First-principles data

Task: estimate the DFT-HSE06 result for Na2SnF6 (P-31m).
Answer: theoretical electronic band gap 7.73 eV

Q: What does rVV10 give for ZrSnTe₄ (No. 10)?
A: The bulk elastic modulus is 30 GPa.

Task: estimate the SevenNet-l3i5 (machine-learned potential) result for InAl₄P₃As₂ (No. 44).
Answer: Debye characteristic temperature from elastic data 376.6 K

Task: estimate the DFT-PBEsol result for CaZn₃SeTeS₂ (No. 25) (remark: doubtful).
Answer: hole effective mass m_h* harmonically averaged over directions 0.429 m0